{"compound": "Ni4PtSi3", "space_group": "#146", "method": "r²SCAN", "enthalpy of formation [eV per atom]": -0.41}
{"compound": "Li5TiP3", "space_group": "C2/c", "method": "GGA-PBE", "volume per atom [Å^3/atom]": 16.6}
{"compound": "Pb2SSe", "space_group": "#123", "method": "PET-OMat-S (machine-learned potential)", "volume per atom [Å^3/atom]": 28.6}
{"compound": "TiWAl6", "space_group": "P4/mmm", "system": "-1.6% biaxial strain in the (001) plane", "method": "EAM (force field)", "remark": "doubtful: it relaxed to a cell whose proportions differ from the given one's by over 8%", "lowest zone-centre optic mode frequency (negative when imaginary) [cm^-1]": 87.77}
{"compound": "CsPbI2Br", "space_group": "#47", "system": "started as Pmmm", "method": "GGA-PBEsol", "lattice parameter a [Å]": 4.541, "b-axis length [Å]": 5.804, "c lattice constant [Å]": 8.310, "density [g/cm³]": 5.109, "mean nearest-neighbour (NN) spacing [Å]": 3.275, "minimum pair distance r_min around Pb sites [Å]": 2.902}
{"compound": "SnSiO4", "space_group": "C2", "system": "+1% uniaxial strain along [100]", "method": "PET-OMat-S (machine-learned potential)", "volume per atom [Å^3/atom]": 18.9}
{"compound": "Ge2SSe", "system": "sheet", "method": "HSE06@PBE", "calculated band gap [eV]": 1.35}
{"compound": "ZrSSe", "space_group": "#156", "method": "PBE+D3(BJ)", "remark": "without LO-TO splitting", "highest optical phonon frequency at Γ [cm^-1]": 310}